intermediate of the gas-phase ligand exchange Rh(MeCp)(chd) + AlH3 → RhH(chd) + AlH2(MeCp), singlet, with both the old and the new bonds; chd: 1,3-cyclohexadiene by ωB97M-V//ωB97X-D3(BJ) (remark: not checked against measurements) → enthalpy at 298 K relative to the separated reactants -75.4 kJ/mol
an isolated pair of neutral Ni and Ge atoms, lowest electronic state found, relative to the separate atoms by scalar-relativistic PBE0 (remark: not checked against measurements) → interaction energy (1.2 Å apart) 33.99 eV, interaction energy (1.3 Å apart) 20.09 eV, interaction energy (1.4 Å apart) 11.34 eV, interaction energy (1.5 Å apart) 5.809 eV, interaction energy (1.6 Å apart) 2.368 eV, interaction energy (1.8 Å apart) -0.955 eV
Ru (0001), bare, reaction SiMe2Cl2 → SiC2H6* + Cl* + Cl* (SiMe2Cl2 = dichlorodimethylsilane), surface cell area 1.01 nm², p = 10 Pa by transition-state theory on optB88-vdW//r²SCAN+rVV10 (remark: r2SCAN+rVV10 missed its lab check on sticking probabilities; with estimated vibrations) → log10 of the net rate per site in s⁻¹, ignoring competing reactions (150 °C) 1.8, log10 of the net rate per site in s⁻¹, ignoring competing reactions (250 °C) 1.4, log10 of the net rate per site in s⁻¹, ignoring competing reactions (350 °C) 1.2, log10 of the net rate per site in s⁻¹, ignoring competing reactions (450 °C) 1.1
m-HfO2(001)/a-SiO2 heterostructure, O atom (bonded to 2 Hf at 2.04 to 2.05 Å and 1 La at 2.29 Å; bonded to the added La; 2.0 Å into the monoclinic HfO2 from the interface) at an O vacancy with 2 La in place of 2 Hf beside it (charge -1; spin moment 1 μB; 0.9 Å into the monoclinic HfO2 from the interface) in a stack by HSE06 ΔSCF (remark: atoms' shifts narrowly missed their lab check; one small model of the interface; the mean of any spin-split line; includes a wider rearrangement of the stack) → core-level O 1s binding-energy shift (relative to the same atom without the defect) -0.47 eV
hexagonal GaN, scandium-vacancy pair (Sc_Ga–v_N), spin magnetic moments of 1 and 2 μB in charge states 0 and -1, respectively by HISS (remark: the spin is unsure; this method missed its lab check) → transition level above valence band (0/-1) 3.53 eV, transition level below conduction band (0/-1) 0.53 eV
the gas-phase dissociative ionization e⁻ + BMe(NH2) → BMe + NH2⁺ + 2 e⁻ by B2GP-PLYP-D3(BJ)//ωB97X-D3(BJ) (remark: not checked against measurements) → thermochemical threshold energy at 0 K 15.72 eV
amorphous InGaZnO4 quenched at 3 K/ps, O atom (bonded to 3 In and 1 Ga; 3.40 Å from the defect) at an O vacancy holding one H (charge -1; as H on metal; the missing O was bonded to 3 In; nearest metals In at 1.9 Å, In at 1.9 Å, In at 2.0 Å, Zn at 2.9 Å and Ga at 3.5 Å) by r²SCAN (remark: not checked against measurements; a learned potential made the glass; metals trap two of the electrons, and in HSE06 such forms are almost never as stable as charge +1; includes a lasting rearrangement of the glass; without the cell's charged background, about 0.2 eV higher per unit of positive charge; with the core hole its sign may differ) → initial-state O 1s binding-energy shift (relative to its element's mean in the defect-free film) 0.88 eV, initial-state O 1s binding-energy shift (relative to the same atom without the defect) 0.03 eV
bare Ru(0001) versus amorphous HfO2 with 6.7 OH per nm², initial uptake of tetrakis(dimethylamido)hafnium after the inhibitor chlorotrimethylsilane (100 Pa; a layer with a one-molecule gap in each cell wherever it stays), precursor at 10 Pa by transition-state theory on rev-vdW-DF2//r²SCAN+rVV10 (no better than guessing on published processes) (remark: this method missed its lab check on sticking probabilities; first steps on ideal surfaces, not a film's selectivity; one patch of a glass that a learned potential made; this approach missed its lab check on selectivity; uptake on HfO2 is rough; uptake on Ru(0001) may be too high) → log10 of the uptake rate on Ru(0001) over that on HfO2 (150 °C) 0.0, log10 of the uptake rate on Ru(0001) over that on HfO2 (250 °C) 0.0
SiO2(101) (α-cristobalite, 4.9 single silanols/nm²), band of the O-H stretch of OH bonded to Hf (the highest in wavenumber of 3 such; one mode per cell) at the reacting site before the step Hf-O-H* + HfCl4 → Hf-O-HfCl3* + HCl (earlier: HfCl4 binds at O-H and loses Cl as HCl, then H2O replaces the grafted group's Cl with OH, releasing HCl (three times)), 1.6 nm² supercell by r²SCAN+rVV10 → mean length of the stretching bonds 0.954 Å, Cartesian force constant between the bond's two atoms (along the bond) 53.3 eV/Å²
gas-phase ion-pair formation e⁻ + Si2Me6 → SiMe2(SiMe3)⁺ + CH3⁻ + e⁻ by r²SCAN-D4//ωB97X-D3(BJ) (remark: not checked against measurements) → thermochemical threshold energy at 0 K 9.72 eV
wurtzite CdS, aluminum-on-cadmium substitution (Al_Cd), μi = μi(pure element) for every species by rev-vdW-DF2 with HSE06 band edges (remark: not checked against measurements) → formation energy with Fermi level in mid gap -1.62 eV, most stable charge with Fermi level in mid gap 1 e
bare RuAl(110), Ti atom (bonded to 4 I, and to 2 Ru and 2 Al of the surface) of intact adsorbed TiI4, coverage 1.00 per nm² by r²SCAN on r²SCAN+rVV10 geometries (remark: partly dissociated, with a bond stretched by over 18%; at best metastable, as a reacted form is lower) → Bader charge of Ti (ground state) 1.32 e, Bader charge of Ti (with the core hole, counting its charge) 0.92 e, adsorbate's gain of Bader electrons with the core hole (which overstates the charge transfer) 1.26
amorphous Al2O3 with 7.2 OH per nm², reaction [C4H10O3P]* + Mo(PhEt)2 → [C4H10O3P]Mo(PhEt)* + PhEt (Mo(PhEt)2 = bis(ethylbenzene)molybdenum) at a full inhibitor layer of butylphosphonic acid (bound by BuPO3H2 + OH* → PC4H10O3* + H2O; 5.4 per nm²), 1.11 nm² cell by rev-vdW-DF2//r²SCAN+rVV10 (remark: not checked against measurements; crowded by its periodic images; from a constrained structure, not a true saddle; one patch of a glass that a learned potential made; the constraint may raise the top; the reference layer relaxed to a lower form; the slab has a lower form) → activation barrier (from the adsorbed state) 4.12 eV
LaOsSi3 (I4mm, no. 107), at the r2SCAN equilibrium geometry by HSE06 + Boltzmann transport with a constant mean free path (remark: the same calculation in r2SCAN missed its lab check) → apparent carrier density from the size of the mean Hall coefficient at 295 K 4.69 ×10²² cm⁻³, Hall mobility at 295 K per nm of mean free path 0.738 cm²/(V s)
PtSi (Pnma, no. 62), [100](010) slip, slip between adjacent atomic layers 1.80 Å apart, cell setting with b < a < c by PBEsol on r²SCAN geometries (remark: not checked against measurements) → unstable stacking fault energy (relaxed only along the normal) 1805 mJ/m²
F_O in amorphous In-Ga oxide (In:Ga = 1:1), O site originally coordinated by two Ga at 1.98 and 2.04 Å and two In at 2.16 and 2.54 Å by HSE (remark: a learned potential made the glass; not checked against measurements; one site in one model) → transition level below conduction band (+1/-1) -0.81 eV
t-phase HfO2 (P42/nmc) with 12.5% Y (cation-site basis) and 3.12% compensating O vacancies (O-site basis), zero external stress, random alloy modelled by one Hf28Y4O62 SQS by r²SCAN+rVV10 (remark: the tetragonal cell is distorted, and is tetragonal only on average) → shortest edge of the pseudocubic cell 5.102 Å, middle edge of the pseudocubic cell 5.105 Å, longest edge of the pseudocubic cell 5.125 Å
monoclinic HfO2 (P21/c), F on O's site, charge +1, on the O site with 3 Hf at 2.04 to 2.14 Å, atom: Hf with 6 O at 2.04 to 2.22 Å and 1 F at 2.18 Å, 2.2 Å from the defect by PBEsol ΔSCF on r²SCAN geometries (remark: such values missed their lab check, which had only other elements; the frozen core may make Hf's shifts 10 to 20% too large) → core-level Hf 4f binding-energy shift (relative to the perfect crystal) 0.52 eV
gas-phase dissociation GeH(OMe)2⁺ → GeH(OMe) + OCH3⁺ (rearranged) by ωB97M-V//ωB97X-D3(BJ) (remark: not checked against measurements) → dissociation energy at 0 K 2.17 eV
WSi2 (I4/mmm, no. 139), vacancy-mediated migration of indium, substitutional on the Si site, paired with V_Si by r²SCAN → Bader charge of In (in the lowest state) 0.36 e, magnetic moment of In (in the lowest state) 0.0 μB, relaxation volume (in the lowest state) 6.5 Å³, shortest In-Si distance (in the lowest state) 2.61 Å, shortest In-W distance (in the lowest state) 2.64 Å
gas-phase reaction AlH2Cp → AlH + CpH by ωB97M(2)//PBE0-D3(BJ) (remark: the same calculation in ωB97M-V missed its lab check on main-group barriers; a bond opens before this saddle, over an unknown barrier) → activation enthalpy at 298 K (one step) 214.0 kJ/mol
t-phase Hf0.5Zr0.5O2 (P42/nmc) with 12.5% Al (cation-site basis) and 3.12% compensating O vacancies (O-site basis), polar-phase (001) in-plane lattice, ε∥ = +2%, this phase in its lowest-energy epitaxial orientation, single quasirandom Hf14Zr14Al4O62 supercell by HSE06 on r²SCAN+rVV10 geometries (remark: not checked against measurements; the tetragonal cell is distorted, and is tetragonal only on average) → theoretical band gap (counting any defect levels) 5.3 eV
amorphous 3:1:1 indium-gallium-zinc oxide, O atom (of those within 4 Å) whose 1s level changes most at an O vacancy (charge 0) by LAK with a full core hole on r²SCAN geometries (remark: such values missed their lab check; a learned potential made the glass; some sites may ionize in a larger cell; some sites include a lasting rearrangement of the glass) → centroid of the O K-edge absorption (over 528 to 548 eV, with 1 eV broadening, calibrated to ZnO's measured peak, mean over 16 sites) 538.40 eV, centroid of the O K-edge absorption (over 528 to 548 eV, with 1 eV broadening, calibrated to ZnO's measured peak, lowest of 16 sites) 537.97 eV, centroid of the O K-edge absorption (over 528 to 548 eV, with 1 eV broadening, calibrated to ZnO's measured peak, highest of 16 sites) 538.67 eV, scatter (1σ) of the centroid of the O K-edge absorption (over 16 sites) 0.22 eV, centroid of the O K-edge absorption (over 528 to 548 eV, with 1 eV broadening, calibrated to ZnO's measured peak, mean over the 3 sites where it's bonded to 3 In) 538.43 eV, centroid of the O K-edge absorption (over 528 to 548 eV, with 1 eV broadening, calibrated to ZnO's measured peak, mean over the 3 sites where it's bonded to 3 In and 1 Ga) 538.15 eV
polar orthorhombic (Pca21) ZrO2 with Al on 6.25% of the cation sites and F on 3.12% of the anion sites, stress-free, one quasi-random Zr30Al2O62F2 cell by r²SCAN → mean static permittivity (at fixed strain) 26.1, static permittivity along the long axis a (at fixed strain) 20.8, static permittivity along b (at fixed strain) 28.0, static permittivity along the polar axis c (at fixed strain) 29.5
OH-terminated amorphous Ta2O5 (4.7 OH nm⁻²), reaction O-H* + MoO2Cl2 → O-MoO2Cl* + HCl at a full inhibitor layer of (dimethylamino)trimethylsilane (bound by SiMe3(NMe2) + H* → SiC3H9* + C2H7N; 3.9 per nm²), surface cell area 1.27 nm², p = 10 Pa by transition-state theory on rev-vdW-DF2//r²SCAN+rVV10 (remark: not checked against measurements; from a constrained structure, not a true saddle; one patch of a glass that a learned potential made; the constraint may raise the top; the slab has a lower form; the true top may be higher; with estimated vibrations) → Arrhenius activation energy of the reaction from the adsorbed state (400 °C) 2.59 eV, log10 of the rate constant of the reaction from the adsorbed state in s⁻¹ (400 °C) -8.6, log10 of the reaction probability per collision (400 °C) -23.5
hydroxylated rutile SnO2(110), with 4.7 terminal OH and 4.7 bridging OH per nm², reaction OH* + MeSO3H → O3SMe* + H2O (surface group's replacement), 1.29 nm² cell by transition-state theory on RPBE//r²SCAN+rVV10 (remark: not checked against measurements; sensitive to the slab's thickness) → log10 of the rate constant of crossing the barrier in s⁻¹ (from an intermediate, 300 °C) 5.7
the transition state of the gas-phase reaction CoCp(CO) + SiH3NHSiH3 → CoH(N(SiH3)2)Cp(CO), triplet path; second reactant: a molecular model of an imide bridge; surface modeled: silicon nitride by ωB97X-D3(BJ) → magnitude of the imaginary frequency 795 cm-1, total Hirshfeld charge on the first reactant's atoms 0.24 e, net spin population on the first reactant's atoms 2.02
Si(100)-(2×1), with one Cl on each dimer atom, etch step (*Si)2SiCl2 + HCl(g) → (*Si)SiCl3 + *SiH (HCl breaking the Si-Si back bond; once the site has reacted with 1 Cl2), 1.18 nm² cell by HSE06-D3(BJ)//r²SCAN+rVV10 (remark: not checked against measurements; includes the strain of a crowded layer) → adsorption energy before reaction (negative if bound) -0.19 eV, reaction energy (from the separated reactants to the product) -1.10 eV
surface decomposition of CH3O* to CH3* + O* on the Si termination of NiSi2(111) by RPBE//rev-vdW-DF2 → activation barrier from the adsorbed reactant 2.34 eV
an isolated pair of neutral P and Ag atoms, lowest electronic state found, the interaction energy over the bare nuclei's repulsion by scalar-relativistic r²SCAN (remark: not checked against measurements) → screening function (1.2 Å apart) 0.00477, screening function (1.3 Å apart) 0.00325, screening function (1.4 Å apart) 0.00217, screening function (1.5 Å apart) 0.00139, screening function (1.6 Å apart) 0.000819, screening function (1.8 Å apart) 0.000110
Mo (110), bare, reaction MoCp2H2 → MoH(C5H5)2* + H* (MoCp2H2 = bis(cyclopentadienyl)dihydridomolybdenum) at a full inhibitor layer of (dimethylamino)trimethylsilane (bound by SiMe3(NMe2) → SiC5H14N* + ½ H2; 2.0 per nm²), less one molecule per cell,, 1.54 nm² surface unit cell by rev-vdW-DF2//r²SCAN+rVV10 (remark: not checked against measurements; from a constrained structure, not a true saddle; the true top may be higher) → transition-state energy (relative to the separated reactants) -2.77 eV, shift of the transition-state energy by the inhibitor (inhibited less uninhibited surface, each at its best site) 0.14 eV
indium zinc oxide (amorphous, 1 In per 5 Zn), Zn atom (bonded to 4 O; 2.50 Å from the defect) at an O vacancy holding two H (charge +2; as one H on metal and a hydroxyl; the missing O was bonded to 1 In and 3 Zn; nearest metals Zn at 1.9 Å, Zn at 2.2 Å, In at 2.3 Å, Zn at 2.8 Å and Zn at 3.1 Å) by LAK on r²SCAN geometries (remark: such values missed their lab check; a learned potential made the glass) → quadrupole coupling C_Q of ⁶⁷Zn -21.3 MHz